TASK on r²SCAN+rVV10 geometries gives heavily P-doped γ-InSe (R3m), [P] = 1.1×10²¹ cm⁻³ (6.25% of Se sites) (bulk, neutral dopants in a periodic supercell, site with 3 In neighbors below the layer midplane (along z), pristine r2SCAN+rVV10 lattice constants, 3m site symmetry, SOC neglected) (remark: the same calculation in HSE06 missed its lab check; another form is close in energy, and other methods may prefer it) a rise of the absorption edge of 0.593 eV.